When p-type transport in B<sub>4</sub>F<sub>2</sub>O<sub>6</sub>Sr [No. 2] is calculated with HSE06 + SOC (remark: The holes are so heavy that they may hop rather than move in bands, which the calculation assumes), the S (300 K, doping 1e+18 cm⁻³) is 813 μV K⁻¹, the S (300 K, doping 1e+19 cm⁻³) is 615 μV K⁻¹, the S (300 K, doping 1e+20 cm⁻³) is 416 μV K⁻¹ and the S (300 K, doping 1e+21 cm⁻³) is 216 μV K⁻¹.